{"compound": "Ir₄N", "space_group": "Pm3̄m", "system": "lattice fixed to that of Co₄N", "method": "mBEEF", "electronic DOS in a window of about ±0.2 eV centered on the Fermi energy [states/eV per atom]": 0.866}
{"compound": "RuIr₄", "space_group": "R3̄m", "method": "r2SCAN+rVV10", "electronic DOS in a window of about ±0.2 eV centered on the Fermi energy [states/eV per atom]": 0.855}
{"compound": "titanium arsenide (TiAs)", "space_group": "P6₃/mmc", "system": "under an applied pressure of 2.5 GPa", "method": "r2SCAN", "electronic DOS in a window of about ±0.2 eV centered on the Fermi energy [states/eV per atom]": 0.441}
{"compound": "NbTaSi₂C₄", "space_group": "P3m1", "system": "under uniaxial strain of -2.4% in the [112̄0] direction", "method": "r2SCAN+SOC", "electronic DOS in a window of about ±0.2 eV centered on the Fermi energy [states/eV per atom]": 0.360, "ΔE vs. the undeformed cell [meV atom⁻¹]": 7.988, "applied uniaxial stress (σ > 0 for tension) [GPa]": -8.769}